{"formula": "Li2Ba2Ge3", "sg": "Cmcm, orthorhombic", "xc": "DFT-PBE", "mass density [g cm⁻³]": 4.54, "energy above the convex hull of competing phases [meV per atom]": 39, "cohesive energy [eV atom⁻¹]": 3.08, "N(E_F) [per eV per atom]": 0.68}
{"formula": "ThRu2Si2", "sg": "I4/mmm, tetragonal", "xc": "DFT-PBE", "mass density [g cm⁻³]": 9.36, "energy above the convex hull of competing phases [meV per atom]": -141, "cohesive energy [eV atom⁻¹]": 6.72, "N(E_F) [per eV per atom]": 0.51}
{"formula": "YPd2Bi", "sg": "Fm-3m, cubic", "xc": "DFT-r2SCAN", "mass density [g cm⁻³]": 10.36, "energy above the convex hull of competing phases [meV per atom]": 107, "cohesive energy [eV atom⁻¹]": 4.41, "N(E_F) [per eV per atom]": 0.27}
{"formula": "Mg3Te2I2", "sg": "P-4m2", "xc": "r2SCAN+rVV10", "mass density [g cm⁻³]": 3.77, "energy above the convex hull of competing phases [meV per atom]": 33, "cohesive energy [eV atom⁻¹]": 2.99}